Formula  Space group  System  Method  Result
monoclinic Bi2MgO4  C2/m  point defect F_O, Wyckoff 4i, x = 0.38, y = 0, z = 0.55, growth conditions giving the defect its lowest formation energy  r2SCAN with HSE06 band edges  defect formation energy of the +1 charge state for EF at the valence band edge -1.83 eV; defect formation energy of the 0 charge state for EF at the valence band edge 1.19 eV; defect formation energy of the -1 charge state for EF at the valence band edge 4.29 eV
monoclinic Y2IrGe2  C2/m  (20-1) surface, Y-terminated, with YGe beneath  DFT-r2SCAN  E_surf 1.0 J m⁻²